crystal  system  functional  remark  result
adsorbed CH3CH2OH → adsorbed CH3CHOH + adsorbed H on Ru(0001) bearing 1.9 adsorbed chd per nm²  1.59 nm² cell, chd: 1,3-cyclohexadiene  r2SCAN+rVV10//rev-vdW-DF2  the same calculation in rev-vdW-DF2 missed its lab check on clean surfaces' barriers  activation barrier relative to the adsorbed reactant 0.72 eV; reverse activation barrier from the separately adsorbed products 1.02 eV
NH3* → NH2* + H* on Mo(321) already carrying 2.7 × 10¹⁴ CH2CHCH2/cm²  1.11 nm² surface supercell  r2SCAN+rVV10//rev-vdW-DF2  the same calculation in rev-vdW-DF2 missed its lab check on clean surfaces' barriers  activation barrier relative to the adsorbed reactant 0.56 eV; reverse activation barrier from the separately adsorbed products 1.96 eV; transition-state energy relative to that on the clean surface, both referenced to the gas phase 0.35 eV
the reaction (Cp)* → cyclo[CCHCHCHCH]* + H* on Al/Cu-terminated η2-CuAl(001) (axes b < c < a)  -  RPBE//rev-vdW-DF2  -  activation barrier relative to the adsorbed reactant 1.37 eV
reaction (Cp)* → CHCHCHCHCH* on Al-terminated NiAl(100)  -  rev-vdW-DF2  this method missed its lab check  activation barrier relative to the adsorbed reactant 1.61 eV
dissociation of adsorbed COOH into adsorbed CO2 and H on the Al/Ru-terminated RuAl(110) surface  -  optB88-vdW//rev-vdW-DF2  the same calculation in rev-vdW-DF2 missed its lab check  activation barrier relative to the adsorbed reactant 0.99 eV
SiH2I2* → SiH2I* + I* over Si-terminated tetragonal MoSi2(112) in the presence of 9.7 CO per nm²  1.24 nm² surface supercell  RPBE//rev-vdW-DF2  the surface itself rearranges; the layer rearranges into a lower form than its reference; an adsorbed state may be short-lived; the layer has a lower arrangement that the search missed; the barrier may be too high, as the path starts above the reactants' lowest state; counts from the reactant's rearranged layer; the top may be too high, as its layer is in a higher form than the reactant's; may include a further rebuilding of the surface; the reactant is unbound in this method, so this means little  activation barrier relative to the adsorbed reactant 2.51 eV
H elimination from adsorbed Rh(hfac)(CO)2, Rh(hfac)(CO)2* → Rh(CF3C(O)CC(CF3)O)(CO)2* + H*, on Rh(211) at an Al precoverage of 5.6 nm⁻²  1.78 nm² cell, hfac: hexafluoroacetylacetonate  RPBE//rev-vdW-DF2  it may split as it lands; the barrier may be too low, as DFT didn't follow the whole path  activation barrier relative to the adsorbed reactant 2.51 eV
C54-TiSi2(111) surface step SiH3Cl(a) → SiH2Cl(a) + H(a) (Si-terminated, 4.4 CH3CH(CH3)O/nm² preadsorbed)  1.36 nm² surface supercell  rev-vdW-DF2  this method missed its lab check on clean surfaces' barriers; the surface itself rearranges; the layer rearranges into a lower form than its reference; an adsorbed state may be short-lived; the layer has a lower arrangement that the search missed; counts from the reactant's rearranged layer; the top may be too high, as its layer is in a higher form than the reactant's; the search may have missed a lower arrangement of the layer  activation barrier relative to the adsorbed reactant 0.49 eV
the reaction Si2H6* → 2 SiH3* on Si-terminated Mo3Si(110) precovered with 5.9 I per nm²  1.35 nm² cell  RPBE//rev-vdW-DF2  it may split as it lands; the layer rearranges into a higher form than its reference, and a lower one may exist; the reactant is unbound in this method, so this means little  activation barrier relative to the adsorbed reactant 2.81 eV
the reaction (CH3)2NNH2* → N(CH3)2* + NH2* on Ir(111) precovered with 3.1 acac per nm²  1.61 nm² cell, acac: acetylacetonate  rev-vdW-DF2  this method missed its lab check on clean surfaces' barriers; the layer has a lower arrangement that the search missed; the layer rearranges into a higher form than its reference, and a lower one may exist; the search may have missed a lower arrangement of the layer  activation barrier relative to the adsorbed reactant 0.24 eV
CH2CNCH* dissociation into CH2CN* and CH* on the Co/Si-terminated CoSi2(110) surface  -  optB88-vdW//rev-vdW-DF2  the same calculation in rev-vdW-DF2 missed its lab check  activation barrier relative to the adsorbed reactant 1.05 eV
elementary step AlCl2I* → AlCl2* + I* on the Al/Cu-terminated θ-CuAl2(101) surface  -  r2SCAN+rVV10//rev-vdW-DF2  the same calculation in rev-vdW-DF2 missed its lab check  activation barrier relative to the adsorbed reactant 0.11 eV; apparent activation barrier, referenced to the gas-phase reactant -1.80 eV
reaction cyclo[C(CH3)(SiCl3)CHCHCHCH]* → cyclo[C(CH3)(SiCl2)CHCHCHCH]* + Cl* on Si-terminated HfSi(210) (axes b < c < a)  -  RPBE//rev-vdW-DF2  the reactant is unbound in this method, so this means little  activation barrier relative to the adsorbed reactant 1.09 eV
reaction Ni(iPr-amd)* → Ni(CH3CH(CH2)NC(CH3)NCH(CH3)CH3)* + H* on Ni/Si-terminated NiSi(010) (axes b < a < c)  iPr-amd: N,N'-diisopropylacetamidinate  rev-vdW-DF2  this method missed its lab check; the barrier may be too low, as DFT didn't follow the whole path  activation barrier relative to the adsorbed reactant 1.24 eV
dissociation of adsorbed PF into adsorbed F and P on Al-terminated Ni2Al3(10-11)  -  r2SCAN+rVV10//rev-vdW-DF2  the same calculation in rev-vdW-DF2 missed its lab check  activation barrier relative to the adsorbed reactant 0.47 eV